the reaction AlCl* + H* → Al* + HCl* on Rh(100) / rev-vdW-DF2 (remark: this method missed its lab check; freeing the products takes more than this barrier; only an estimate, as no saddle converged; a reactant or product has no intact minimum) / energy barrier measured from the isolated adsorbed reactants: 1.81 eV
reaction MoH2(EtCp)2* + O* → MoH2(EtCp)* + cyclo[C(CH2CH3)(O)CHCHCHCH]* on Mo(110) precovered with 9.1 O per nm², simulation cell of 1.75 nm² in the surface plane / rev-vdW-DF2 (remark: this method missed its lab check on clean surfaces' barriers; an adsorbate's ring lies on the surface, and has nearly left its metal; the barrier may be too low, as DFT didn't follow the whole path; DFT didn't follow the whole path) / energy barrier measured from the isolated adsorbed reactants: 1.85 eV
reaction Al(CH3CH(CH2)CH3)3Cl* + NiCl* → Al(CH3CH(CH2)CH3)2Cl* + Ni(CH3CH(CH2)CH3)Cl* on Al-terminated NiAl(100) / optB88-vdW//rev-vdW-DF2 (remark: the same calculation in rev-vdW-DF2 missed its lab check) / energy barrier measured from the isolated adsorbed reactants: 0.79 eV
reaction Ir(acac)(CO)2* + O* → Ir(CO)2* + CH3C(O)2CHC(CH3)O* on Ir(111) precovered with 5.0 O per nm², 1.61 nm² cell, acac: acetylacetonate / r2SCAN+rVV10//rev-vdW-DF2 (remark: the same calculation in rev-vdW-DF2 missed its lab check on clean surfaces' barriers; the barrier may be too high, as the path starts above the reactants' lowest state; only an estimate, as no saddle converged) / energy barrier measured from the isolated adsorbed reactants: 1.85 eV
reaction Pt(CH3)3(Cp)* + O* → Pt(CH3)3* + cyclo[CH(O)CHCHCHCH]* on Pt(111) / RPBE//rev-vdW-DF2 (remark: only an estimate, as no saddle converged) / energy barrier measured from the isolated adsorbed reactants: 0.59 eV
SiBr(ads) + H(ads) → HBr(ads) + Si(ads) on Si-terminated Mo<sub>5</sub>Si<sub>3</sub>(110) / r2SCAN+rVV10//rev-vdW-DF2 (remark: the same calculation in rev-vdW-DF2 missed its lab check) / energy barrier measured from the isolated adsorbed reactants: 2.14 eV
surface reaction Hf(CH<sub>3</sub>)(ads) + H(ads) → Hf(ads) + CH<sub>4</sub>(ads) on Hf/N-terminated HfN(100) / RPBE//rev-vdW-DF2 (remark: the saddle is only one stage's, and another may be higher; a lower minimum lies just before the saddle; DFT didn't follow the whole path) / energy barrier measured from the isolated adsorbed reactants: 1.04 eV
reaction Si<sub>2</sub>H<sub>6</sub>* + Br* → SiH<sub>3</sub>SiH<sub>2</sub>* + HBr* on Si-terminated tetragonal MoSi<sub>2</sub>(112) precovered with 6.5 Br per nm², simulation cell of 1.24 nm² in the surface plane / optB88-vdW//rev-vdW-DF2 (remark: the same calculation in rev-vdW-DF2 missed its lab check on clean surfaces' barriers; the surface itself rearranges; the layer has a lower arrangement that the search missed; the barrier may be too high, as the path starts above the reactants' lowest state; the layer rearranges into a higher form than its reference, and a lower one may exist) / energy barrier measured from the isolated adsorbed reactants: 2.34 eV
reaction Ru(C2H5)Cp(CO)2* + O* → Ru(cyclo[CCHCHCHCH])(C2H5)(CO)2* + OH* on Ru(0001) precovered with 7.5 O per nm², simulation cell of 1.59 nm² in the surface plane / r2SCAN+rVV10//rev-vdW-DF2 (remark: the same calculation in rev-vdW-DF2 missed its lab check on clean surfaces' barriers; an adsorbed state may be short-lived) / energy barrier measured from the isolated adsorbed reactants: 0.84 eV
surface step NH<sub>3</sub>* + O* → NH<sub>2</sub>* + OH* on the Al/Cu-terminated (101) surface of θ-CuAl<sub>2</sub> / rev-vdW-DF2 (remark: this method missed its lab check; the surface itself rearranges) / energy barrier measured from the isolated adsorbed reactants: 0.70 eV
the reaction hfac* + H2O2* → Hhfac* + OOH* on Cu(111), Hhfac: hexafluoroacetylacetone (enol), hfac: hexafluoroacetylacetonate / optB88-vdW//rev-vdW-DF2 (remark: the same calculation in rev-vdW-DF2 missed its lab check; a lower minimum lies just before the saddle; the top lies below the separated reactants or products) / energy barrier measured from the isolated adsorbed reactants: -0.04 eV
the reaction Ru(acac)3* + H* → Ru(acac)2* + Hacac* on Al-terminated RuAl(100) precovered with 11.2 H per nm², 1.61 nm² cell, Hacac: acetylacetone (enol), acac: acetylacetonate / RPBE//rev-vdW-DF2 (remark: the barrier may be far too high, as the path may not begin at the reactant's lowest pose; a lower path, on which other bonds change too, may exist; only an estimate, as no saddle converged) / energy barrier measured from the isolated adsorbed reactants: 2.95 eV
reaction TiCl<sub>4</sub>* + SiI<sub>3</sub>* → TiCl<sub>3</sub>* + SiClI<sub>3</sub>* on Si-terminated C49-TiSi<sub>2</sub>(021) (axes a < c < b) / rev-vdW-DF2 (remark: this method missed its lab check; the surface itself rearranges; an adsorbate has partly split; close to its periodic image, so may depend on the cell's size; DFT didn't follow the whole path) / energy barrier measured from the isolated adsorbed reactants: 0.47 eV
the reaction Al(N(CH3)2)3* + Ni(tmeda)Cl2* → Al(N(CH3)2)3Cl* + Ni(tmeda)Cl* on Al-terminated Ni2Al3(10-11), tmeda: tetramethylethylenediamine / RPBE//rev-vdW-DF2 (remark: only an estimate, as no saddle converged) / energy barrier measured from the isolated adsorbed reactants: 4.99 eV
acac* + H<sub>2</sub>O<sub>2</sub>* → Hacac* + OOH* on Ni(111), Hacac: acetylacetone (enol), acac: acetylacetonate / rev-vdW-DF2 (remark: this method missed its lab check; only an estimate, as no saddle converged; a reactant or product has no intact minimum) / energy barrier measured from the isolated adsorbed reactants: 0.30 eV